Task: estimate the HSE06+D3 result for a 2D sheet of Ga₃TeSeS in Cm (thickness 1 layer).
Answer: cleavage energy Ecl 0.18 J m-2

Task: estimate the r2SCAN result for the V_Cl⁰ defect (5-fold site) in CsAgCl₃ in I4/mmm (cell size N_atoms = 40).
Answer: mean radial displacement of the defect's first coordination shell (positive outward) 0.077 angstrom and largest displacement magnitude among host-lattice atoms 0.453 angstrom

Q: What does r2SCAN give for the NaZrS₂ (11-20) surface in R-3m (thickness t = 3.6 Å)?
A: The surface energy γ is 0.74 J m-2.

Q: What does HISS give for the Sc₅MnCu₄ (101) surface in P4/mmm (thickness t = 12.5 Å) (remark: doubtful)?
A: The vacuum work function is 3.53 eV.

Q: What does r2SCAN+SOC give for TiGe in Cmcm?
A: The calculated energy gap is 0.00 eV.

Q: What does BEEF-vdW give for the Au_Zn defect in Ti₂TaZn₆ in P6/mmm (1-in-18 replacement)?
A: The electronic DOS in a window of about ±0.4 eV centered on the Fermi energy is 0.717 states/eV per atom.

Task: estimate the r2SCAN+D3(BJ)-ATM result for the Fr₂Tl₃I₅ (010) surface in C2/m (thickness t = 5.1 Å).
Answer: ionisation energy 5.28 eV

Q: What does PBEsol+D3(BJ) give for a sheet of Li2TeI6 in R-3 (2 layers)?
A: The conduction band minimum below the vacuum level is 4.23 eV.

Q: What does MACE-MPA-0 (machine-learned potential) give for PtSi₂ in Pnnm?
A: The atomic volume is 16.4 Å³ per atom.

Task: estimate the rSCAN result for RbAuTe in P63/mmc (remark: doubtful: it includes the strain energy of another functional's geometry).
Answer: ΔEf -0.75 eV/atom

Task: estimate the r2SCAN result for SrY₃Zn₄ in P4/mmm.
Answer: lattice constant a 5.163 angstrom and unit-cell parameter c 7.194 angstrom

Task: estimate the r2SCAN result for Ga4SeSTe4 in Cm.
Answer: polycrystalline transverse sound velocity 1.893 km/s and Debye temperature from elastic constants 201.4 K